{"formula": "amorphous SiO2 on amorphous InGaZnO4", "case": "added N atom (bonded to 1 Si at 1.70 Å, 2 Zn at 1.93 to 2.10 Å and 1 In at 2.12 Å; 0.3 Å into the amorphous InGaZnO4 from the interface) at an O vacancy with 2 N in place of 2 O beside it (charge +5; spin moment 1 μB; 1.4 Å into the amorphous InGaZnO4 from the interface) in a stack", "xc": "PBEsol ΔSCF on HSE06 geometries", "remark": "atoms' shifts narrowly missed their lab check; one small model of the interface; the mean of any spin-split line; includes a wider rearrangement of the stack; an unsure alignment; atoms move off their sites; the defect has rebonded away from its first site", "N 1s core-level binding energy referenced to the a-InGaZnO4 VBM (calibrated against one experimental line) [eV]": 395.52}
{"formula": "low-cristobalite SiO2 (101) facet terminated by single silanols at 4.9/nm²", "case": "N atom (in C6H16HfN2O; bonded to 2 C and Hf; N-C 1.44 to 1.45 Å, N-Hf 2.16 Å) of the adsorbed product of the step O-Hf(NEtMe)3* + O → O-HfO(NEtMe)2* + NEtMe (earlier: Hf(NEtMe)4 binds at O-H and loses NEtMe as HNEtMe), adsorbed at a surface density of 0.61 × 10¹⁴ per cm²", "xc": "HSE06 ΔSCF on r²SCAN+rVV10 geometries", "remark": "its lab check passed, but had no case like this; the product may have lower forms; less sure, as electrons probably drifted into a level that the hole pulls down; about the mean of a spin-split line", "N 1s binding energy (referenced to the vacuum level of the adsorbate-free surface, calibrated to one measured line) [eV]": 403.68}